Computed values

V0.375Sn0.625O2 (P42/mnm), random alloy by r2SCAN+U → average V–O bond length 1.96 Å, average Sn–O bond length 2.05 Å
Zr1.875Rh1.125N4 (Pnma), random alloy by r²SCAN → average Zr–N bond length 2.22 Å, average Rh–N bond length 2.15 Å
Zn0.875Mg0.125V2O4 (I4_1/a), random alloy by r2SCAN+U → average Zn–O bond length 1.97 Å, average Mg–O bond length 1.97 Å
CaMn0.25Ti0.75O3 (Pnma), random alloy by r2SCAN+U → average Mn–O bond length 1.91 Å, average Ti–O bond length 1.95 Å
Pd4S0.75Se0.25 (P-421c), random alloy by r²SCAN → average Pd–S bond length 2.42 Å, average Pd–Se bond length 2.49 Å
Ti0.25V0.75Al3 (I4/mmm), random alloy by r²SCAN → average Ti–Al bond length 2.77 Å, average V–Al bond length 2.75 Å
Mg0.9Zn0.1SiAs2 (I-42d), random alloy by r²SCAN → average Mg–As bond length 2.61 Å, average Zn–As bond length 2.50 Å
Sr4Hf2.714Ti0.286O10 (I4/mmm), random alloy by r²SCAN → average Hf–O bond length 2.07 Å, average Ti–O bond length 1.98 Å
Cu2ZnGe0.875Sn0.125S4 (I-42m), random alloy by r²SCAN → average Ge–S bond length 2.26 Å, average Sn–S bond length 2.42 Å
GdV0.375Ga0.625O3 (Pnma), random alloy by r2SCAN+U → average V–O bond length 2.01 Å, average Ga–O bond length 1.99 Å
Si2.833Te0.167N4 (P6_3/m), random alloy by r²SCAN → average Si–N bond length 1.74 Å, average Te–N bond length 2.08 Å
WS1.273Te0.727 (R3m), random alloy by r2SCAN+rVV10 → average W–S bond length 2.41 Å, average W–Te bond length 2.72 Å
Ba2Sn0.889Zr0.111O4 (I4/mmm), random alloy by r²SCAN → average Sn–O bond length 2.08 Å, average Zr–O bond length 2.10 Å
CdGe0.875Si0.125P2 (I-42d), random alloy by r²SCAN → average Ge–P bond length 2.34 Å, average Si–P bond length 2.27 Å
Zr0.733Ta0.267C (Fm-3m), random alloy by r²SCAN → average Zr–C bond length 2.34 Å, average Ta–C bond length 2.27 Å
In0.208Sc1.792O3 (Ia-3), random alloy by r²SCAN → average In–O bond length 2.17 Å, average Sc–O bond length 2.12 Å
Ba3VAsO8 (R-3m), random alloy by r²SCAN → average V–O bond length 1.71 Å, average As–O bond length 1.69 Å
SnS1.741Te0.259 (P-3m1), random alloy by r2SCAN+rVV10 → average Sn–S bond length 2.59 Å, average Sn–Te bond length 2.87 Å
Ni0.083Ca0.917Nb2O6 (Pbcn), random alloy by r2SCAN+U → average Ni–O bond length 2.16 Å, average Ca–O bond length 2.36 Å
CuGaS1.792Se0.208 (I-42d), random alloy by r²SCAN → average Cu–S bond length 2.29 Å, average Cu–Se bond length 2.42 Å, average Ga–S bond length 2.30 Å, average Ga–Se bond length 2.39 Å
Nb3Te3Se (P63/m), random alloy by r2SCAN+rVV10 → average Nb–Te bond length 2.85 Å, average Nb–Se bond length 2.72 Å
LaRh0.733Pt0.267 (Cmcm), random alloy by r²SCAN → average La–Rh bond length 3.06 Å, average La–Pt bond length 3.10 Å, average Rh–Rh nearest-neighbor distance 2.96 Å, average Rh–Pt bond length 2.94 Å, average Pt–Pt nearest-neighbor distance 2.94 Å
SrGd0.5Y1.5O4 (Pnma), random alloy by r²SCAN → average Gd–O bond length 2.32 Å, average Y–O bond length 2.29 Å
Cu2ZnSiSeS3 (Pmn2_1), random alloy by r²SCAN → average Cu–Se bond length 2.41 Å, average Cu–S bond length 2.29 Å, average Zn–Se bond length 2.45 Å, average Zn–S bond length 2.36 Å, average Si–Se bond length 2.28 Å, average Si–S bond length 2.15 Å
Ta0.75Zr2.25AlC2 (P63/mmc), random alloy by r²SCAN → average Ta–C bond length 2.23 Å, average Zr–C bond length 2.31 Å
Mg0.125Zn0.875SiN2 (Pna2_1), random alloy by r²SCAN → average Mg–N bond length 2.07 Å, average Zn–N bond length 2.05 Å
W0.872Te0.128S2 (R3m), random alloy by r2SCAN+rVV10 (remark: The semilocal gap was 0.10 eV narrower at other k-points than at the end members' valleys, so the gap is too wide by about that) → average W–S bond length 2.42 Å, average Te–S bond length 2.67 Å
Sc0.25Y0.75Al3 (Pm-3m), random alloy by r²SCAN → average Sc–Al bond length 2.93 Å, average Y–Al bond length 2.99 Å
Zn0.75Mn0.25V2O4 (I4_1/a), random alloy by r2SCAN+U → average Zn–O bond length 1.97 Å, average Mn–O bond length 2.02 Å
MgW0.9Mo0.1O4 (P2/c), random alloy by r²SCAN → average W–O bond length 1.94 Å, average Mo–O bond length 1.95 Å
In4.5Ga2.5Te10 (R32), random alloy by r2SCAN+rVV10 → average In–Ga bond length 2.63 Å, average In–Te bond length 2.82 Å, average Ga–Te bond length 2.65 Å
La2Sb0.5Bi0.5 (I4/mmm), random alloy by r2SCAN+rVV10 → average La–Sb bond length 3.39 Å, average La–Bi bond length 3.42 Å